According to GGA-PBE, Ca2Au2Bi (Cmmm) has a mean atomic volume of 26 Å³ per atom. According to r²SCAN+rVV10, LiAsCl6 (R-3, #148) has a net spin moment of 0.0 μ_B/atom. According to r²SCAN, Li3ScF6 (R-3, #148) (spin polarization neglected) has a crystallographic density Dx of 2.85 g/cm^3 and a cohesive energy (E_coh) of 5.00 eV atom⁻¹. According to r²SCAN, HfCuGe2 (P4/nmm, #129) has a ΔEf of -0.4 eV atom⁻¹.